crystal, space group, case, theory, remark, result
NiPt2Ge, Fmmm, "r2SCAN structure, axes a < b < c", LAK + Boltzmann transport with a constant relaxation time, the same calculation in r2SCAN missed its lab check on Hall coefficients for a constant mean free path; the mean Hall coefficient's sign depends on the scattering that is assumed, "normal Hall coefficient at 295 K (low field along a, negative for n-type conduction) 9.03 ×10⁻¹⁰ m³/C; 295 K ordinary Hall coeff. (low field, B along b, − for electrons, + for holes) 5.06 ×10⁻¹⁰ m³/C; initial slope dρ_H/dB of the ordinary Hall resistivity at 295 K for B ∥ c (negative if electron-like) -5.75 ×10⁻¹⁰ m³/C; directionally averaged low-field Hall coefficient R0 at T = 295 K 2.78 ×10⁻¹⁰ m³/C"
BiAu2, Fd-3m, r2SCAN structure, r²SCAN + Boltzmann transport with a constant relaxation time, this method missed its lab check on Hall coefficients for a constant mean free path, ordinary low-field Hall coefficient RH at 295 K (negative for electrons) 0.867 ×10⁻¹⁰ m³/C
BaRu2P2, I4/mmm, r2SCAN structure, PBEsol + Boltzmann transport with a constant relaxation time, the same calculation in r2SCAN missed its lab check on Hall coefficients for a constant mean free path, "normal Hall coefficient at 295 K (low field along a, negative for n-type conduction) 4.54 ×10⁻¹⁰ m³/C; initial slope dρ_H/dB of the ordinary Hall resistivity at 295 K for B ∥ c (negative if electron-like) -6.40 ×10⁻¹⁰ m³/C; directionally averaged low-field Hall coefficient R0 at T = 295 K 0.895 ×10⁻¹⁰ m³/C"
YOsB4, Pbam, "r2SCAN structure, axes c < a < b", r²SCAN + Boltzmann transport with a constant mean free path, this method missed its lab check, "normal Hall coefficient at 295 K (low field along a, negative for n-type conduction) -8.08 ×10⁻¹⁰ m³/C; 295 K ordinary Hall coeff. (low field, B along b, − for electrons, + for holes) -8.76 ×10⁻¹⁰ m³/C; initial slope dρ_H/dB of the ordinary Hall resistivity at 295 K for B ∥ c (negative if electron-like) -9.07 ×10⁻¹⁰ m³/C; directionally averaged low-field Hall coefficient R0 at T = 295 K -8.64 ×10⁻¹⁰ m³/C"